Computed values

HfO2 (space group P2_12_12, No. 18), (010) surface, 7.7 Å film | HSE06@PBE | ionization potential (IP) 5.00 eV
Hf3WO8 (space group Cmmm), (100) surface, 6.8 Å film | PET-OMat-S (machine-learned potential) | surface energy per unit area 0.96 J m⁻²
ordered Hf0.5Zr0.5C (space group P4/nmm, No. 129), (100) surface, 9.8 Å film | PBEsol | surface energy per unit area 3.70 J m⁻²
Ge2As2Te5 (space group P-3m1, No. 164), neutral Ge vacancy, 36-atom cell, from the pure elements | vdW-DF (remark: doubtful: it includes the strain energy of another functional's geometry) | E_form -0.31 eV
Zn2GeO4 (space group I-42d, No. 122), (110) surface, 12.6 Å film | PBEsol | surface energy per unit area 0.91 J m⁻²
NaCdP (space group P63mc), In substituting for Cd, 1 in 8 | PBEsol (remark: doubtful: the moment doesn't fit the electron count, so bands are partly filled on this k-mesh) | net spin magnetisation per cell 0.555 Bohr magnetons | maximum atom-resolved spin moment 0.093 Bohr magnetons
Al4P3As (space group Pm) | revTPSS | calculated largest energy gap near the Fermi level 1.817 eV | calculated gap between the highest occupied and lowest unoccupied levels 1.817 eV
Re2Cr (space group P-3m1, No. 164), (0001) surface, 6.6 Å film | PW91 (remark: doubtful: it includes the strain energy of another functional's geometry) | surface energy per unit area 2.12 J m⁻²
alpha-TiCl3 (space group R-3, No. 148), two-dimensional structure, 1 layer | LDA | cleaving energy 0.25 J m⁻²
SnGeSi4O12 (space group C2, No. 5) | rigid-ion Morse (force field) | K0 30 GPa
PbI2, Tl-on-Pb substitution in a sheet, 1 in 12 | PBEsol | net spin magnetisation per cell 1 Bohr magnetons | maximum atom-resolved spin moment 0.214 Bohr magnetons
BiSbSeS2, two-dimensional structure | LAK | E_vac − E_CBM 4.84 eV
Ba4Zn3CdO4Se4 (space group Pm, No. 6) | PW91 | conduction-band effective mass 0.32 m_e
InGaAl2O6 (space group R3, No. 146), W-on-In substitution, 1 in 4 | PBE | net spin magnetisation per cell 2.927 Bohr magnetons
O1-NiO2 (space group P-3m1), sheet, 4 layers | HSEsol | E_vac − E_CBM 7.13 eV
CuPt-ordered In0.5Ga0.5Sb (space group R3m, No. 160), (11-20) surface, 4.5 Å film | PBEsol | surface energy per unit area 0.40 J m⁻²
half-Heusler HfNiSn, Sb-on-Sn substitution, 1 in 8 | r2SCAN (remark: doubtful: it includes the strain energy of another functional's geometry) | substitution energy E_sub -0.05 eV
HfZrTiN3 (space group P3m1, No. 156), (11-20) surface, 7.8 Å film | optB88-vdW (remark: doubtful: it includes the strain energy of another functional's geometry) | surface energy per unit area 2.96 J m⁻²
GaAlPSb (space group P3m1, No. 156), (11-20) surface, 4.1 Å film | PBEsol | E_vac − E_CBM 3.93 eV
InSb (space group P3m1), neutral Sb vacancy, 36-atom cell, Sb-rich | PBE | E_form 2.02 eV
Pb2MoWO8 (space group I-4) | PBE | shear sound speed (polycrystalline) 1.809 km s⁻¹ | Debye temperature (elastic) 241.9 K
PbZrSe2S (space group Cm, No. 8) | PBE (remark: doubtful: it includes the strain energy of another functional's geometry) | formation energy referenced to the R3m phases of PbZrS3 and PbZrSe3 -12.92 meV per atom
In4S3 (space group Pnnm, No. 58) | r²SCAN+D4 | average volume per atom 25.6 A^3/atom
B2NP (space group R3m, No. 160), (11-20) surface, 8.7 Å film | HSE03 | E_vac − E_CBM 4.26 eV
W3Zr2Si4 (space group C2/m) | rev-vdW-DF2 | ΔEf 0.01 eV atom⁻¹
MgCdHgZnTe4 (space group C2, No. 5) | PBE | average volume per atom 34.2 A^3/atom
eta-Hf3N2 (space group R-3m, No. 166), (11-20) surface, 8.0 Å film | PBEsol | DOS within ~0.2 eV of EF 0.598 states/eV per atom
ordered SnS1.75Se0.25 (space group R3m, No. 160) | PBE | calculated largest energy gap near the Fermi level 0.965 eV | calculated gap between the highest occupied and lowest unoccupied levels 0.965 eV
InGa2PAs2 (space group P3m1), (11-20) surface, 4.0 Å film | PBEsol | E_vac − E_CBM 3.69 eV
PtPdNi2Si4 (space group Pm), Au substituting for Pt, 1 in 4 | PBE | DOS within ~0.4 eV of EF 0.313 states/eV per atom
ScVAs2Br2 (space group Pm, No. 6) | PBE+D3(BJ) | calculated smallest direct gap 0.642 eV
LaLuO3 (space group P3m1) | MACE-MPA-0 (machine-learned potential) | lowest zone-center optical phonon frequency (negative if imaginary) 81.33 cm-1